reactant complex of the gas-phase reaction HfCpCl3 + SiF(OH)(OSiH3)2 → Hf(OSiF(OSiH3)2)CpCl2 + HCl, singlet; second reactant: a molecular model of a silanol beside a fluoride; surface modeled: silica | ωB97X-D3(BJ) | entropy difference ΔS vs. free reactants (298 K, 1 bar): -233.1 J/(mol K) | Σq_Hirshfeld (atoms of reactant 1): -0.04 e
prereaction complex for HfI4(g) + Si(NH2)3(g) → HfI3(g) + SiI(NH2)3(g), doublet; second reactant: a molecular model of a K centre, which is a threefold Si with an unpaired electron; surface modeled: silicon nitride | ωB97X-D3(BJ) | entropy difference ΔS vs. free reactants (298 K, 1 bar): -196.1 J/(mol K) | length of the additional Hf-N bond between the two reactants: 2.37 Å | Hf-N MBO (additional reactant–reactant bond): 0.46 | Σq_Hirshfeld (atoms of reactant 1): -0.29 e | net spin population (α − β) on the first reactant moiety: 0.17
the reactant complex of the gas-phase reaction Al(CH3CH(CH3)O)(CH3)2 + SiF(OH)(OSiH3)2 → Al(OSiF(OSiH3)2)(CH3)2 + CH3CH(CH3)OH, singlet; second reactant: a molecular model of a silanol beside a fluoride; surface modeled: silica | ωB97X-D3(BJ) | entropy difference ΔS vs. free reactants (298 K, 1 bar): -247.0 J/(mol K) | length of the additional Al-O bond between the two reactants: 2.01 Å | Al-O MBO (additional reactant–reactant bond): 0.40 | Σq_Hirshfeld (atoms of reactant 1): -0.08 e
product complex of the gas-phase reaction Si(CH3)3(N(CH3)2) + Si(O)(OSiH3)3 → Si(CH3)3(N(CH2)(CH3)) + Si(OH)(OSiH3)3, doublet; second reactant: a molecular model of a non-bridging oxygen, which is an Si-O radical; surface modeled: silica | ωB97X-D3(BJ) | entropy difference ΔS vs. free reactants (298 K, 1 bar): -207.6 J/(mol K) | Σq_Hirshfeld (atoms of reactant 1): 0.27 e | net spin population (α − β) on the first reactant moiety: 0.96
product complex of the gas-phase ligand exchange IrF6 + SiH3N(CH3)2 → Ir(N(CH3)2)F5 + SiH3F, quartet PES | ωB97X-D3(BJ) | entropy difference ΔS vs. free reactants (298 K, 1 bar): -118.7 J/(mol K) | Σq_Hirshfeld (atoms of reactant 1): -0.52 e | net spin population (α − β) on the first reactant moiety: 2.10
IrH(CO)3···BH2Cl product complex formed by gas-phase ligand exchange between IrCl(CO)3 and BH3, multiplicity = 1 | ωB97X-D3(BJ) | entropy difference ΔS vs. free reactants (298 K, 1 bar): -146.8 J/(mol K) | length of the additional Ir-B bond between the two reactants: 2.27 Å | Ir-B MBO (additional reactant–reactant bond): 0.23 | length of the additional Ir-H bond between the two reactants: 1.84 Å | Ir-H MBO (additional reactant–reactant bond): 0.30 | Σq_Hirshfeld (atoms of reactant 1): 0.16 e
product complex of the gas-phase protolysis Ru(EtCp)(dmpd) + HCl → Ru(EtCp)Cl + Hdmpd, singlet; Hdmpd: 2,4-dimethyl-1,3-pentadiene, dmpd: 2,4-dimethylpentadienyl | ωB97X-D3(BJ) | entropy difference ΔS vs. free reactants (298 K, 1 bar): -144.8 J/(mol K) | Σq_Hirshfeld (atoms of reactant 1): 0.29 e
V(CH3)Cl3···Al(CH3)2Cl product complex formed by gas-phase ligand exchange between VCl4 and Al(CH3)3, spin multiplicity 2 | ωB97X-D3(BJ) | entropy difference ΔS vs. free reactants (298 K, 1 bar): -165.9 J/(mol K) | length of the additional Cl-Al bond between the two reactants: 2.30 Å | Cl-Al MBO (additional reactant–reactant bond): 0.57 | Σq_Hirshfeld (atoms of reactant 1): -0.08 e | net spin population (α − β) on the first reactant moiety: 1.08